DFT results

HISS gives the Si_C–V_C center in 4H-silicon carbide (first defect on the hexagonal (h) and second on the cubic (k) C site, net magnetic moment 0 μB when the charge is 0 and 1 μB when it is -1) (remark: such values missed their lab check) a free-to-bound emission linewidth at 0 K (hole capture in charge state -1) of 0.41 eV.
hybrid DFT (HSE06) gives the Si_Hf–Si_Hf center in monoclinic hafnium oxide (P21/c) (total spin moment of 0 μB in the 0 charge state and 1 μB in the -1 charge state) (remark: one charge is never the lowest (negative U); one vibration describes it poorly; the host also self-traps holes; such values missed their lab check) a free-to-bound emission linewidth at 0 K (hole capture in charge state -1) of 0.45 eV.
DD-r2SCAN predicts that the Al_Si–Zn_Si center in silicon (total spin moment of 1 μB in the 0 charge state and 0 μB in the -1 charge state) (remark: depends on the cell's size; such values missed their lab check) has a PL FWHM (0 K, electron capture, initial charge 0) of 0.09 eV and a free-to-bound emission linewidth at 0 K (hole capture in charge state -1) of 0.05 eV.
HISS gives the C_N–V_Al center in aluminum nitride (total magnetic moment 0 μB for q = 0 and 1 μB for q = -1, metastable configuration at q = 0) (remark: one charge is never the lowest (negative U); the same atoms are lower as another defect; a lower electronic state was found; such values missed their lab check) a PL FWHM (0 K, electron capture, initial charge 0) of 0.52 eV.
hybrid DFT (HSE06) gives the point defect Sn_Zr in monoclinic zirconia (P21/c) (total spin moment of 0 μB in the 0 charge state and 1 μB in the -1 charge state) (remark: one charge is never the lowest (negative U); the host also self-traps holes; such values missed their lab check) a free-to-bound emission linewidth at 0 K (hole capture in charge state -1) of 0.62 eV.
hybrid DFT (HSE06) predicts that Ge on Ga's site next to a vacancy of Ga in wurtzite GaN (P63mc) (net spin 3 μB at charge +1 and 2 μB at charge 0) (remark: the spin is unsure; such values missed their lab check) has a PL FWHM (0 K, electron capture, initial charge +1) of 0.31 eV.
DFT (r2SCAN) predicts that the Hf_In–V_O center in bixbyite indium oxide (Ia-3) (In site in a shell of 6 O, mean radius 2.19 Å, charge states +3 and +2 with net moments of 0 μB and 1 μB respectively) (remark: the pair isn't bound at some charges; the host also self-traps holes; such values missed their lab check) has a free-to-bound emission linewidth at 0 K (hole capture in charge state +2) of 0.39 eV.
DD-r2SCAN predicts that Ag on Al's site in alpha-Al2O3 (R-3c) (net spin 2 μB at charge 0 and 1 μB at charge -1) (remark: such values missed their lab check) has a PL FWHM (0 K, electron capture, initial charge 0) of 0.68 eV and a free-to-bound emission linewidth at 0 K (hole capture in charge state -1) of 0.65 eV.
hybrid DFT (HSE06) gives the Zr_Si–V_O center in quartz (silica) (P3221) (total spin moment of 1 μB in the +1 charge state and 0 μB in the 0 charge state) (remark: one charge is never the lowest (negative U); such values missed their lab check) a PL FWHM (0 K, electron capture, initial charge +1) of 0.71 eV and a free-to-bound emission linewidth at 0 K (hole capture in charge state 0) of 0.67 eV.
DFT (r2SCAN) gives the Al_Ge–In_Ge center in germanium (total spin moment of 1 μB in the -1 charge state and 0 μB in the -2 charge state) (remark: the pair isn't bound at some charges; such values missed their lab check) a free-to-bound emission linewidth at 0 K (hole capture in charge state -2) of 0.05 eV.
DD-r2SCAN gives the point defect Ti_Ga in gallium phosphide (total spin moment of 1 μB in the 0 charge state and 2 μB in the -1 charge state) (remark: such values missed their lab check) a PL FWHM (0 K, electron capture, initial charge 0) of 0.13 eV and a free-to-bound emission linewidth at 0 K (hole capture in charge state -1) of 0.13 eV.
DD-r2SCAN predicts that the point defect H_i in cuprite (cuprous oxide) (total magnetic moment 1 μB for q = 0 and 0 μB for q = -1, metastable configuration at q = -1) (remark: such values missed their lab check) has a PL FWHM (0 K, electron capture, initial charge 0) of 0.15 eV and a free-to-bound emission linewidth at 0 K (hole capture in charge state -1) of 0.16 eV.